DFT results

bare Co(0001) as against amorphous SiO$_{2}$ with 4.1 × 10¹⁴ OH/cm², initial uptake of bis(cyclopentadienyl)cobalt after the inhibitor (dimethylamino)trimethylsilane (100 Pa; a layer with a one-molecule gap in each cell wherever it stays), at 10 Pa precursor
functional: transition-state theory on rev-vdW-DF2//r2SCAN+rVV10 (no better than guessing on published processes)
remark: this method missed its lab check on sticking probabilities; first steps on ideal surfaces, not a film's selectivity; one patch of a glass that a learned potential made; the slab has a lower form; this approach missed its lab check on selectivity; uptake on Co(0001) may be too high; uptake on SiO2 may be too high
orders of magnitude by which uptake on Co(0001) is faster than on SiO$_{2}$ at 150 °C: 17.0
orders of magnitude by which uptake on Co(0001) is faster than on SiO$_{2}$ at 250 °C: 14.8